DFT results

| Compound | Space group | Functional | Magnetization M [μ_B/atom] |
|---|---|---|---|
| orthorhombic Ba$_{3}$WN$_{4}$ | Pbca, no. 61 | hybrid DFT (HSE06) | 0.00 |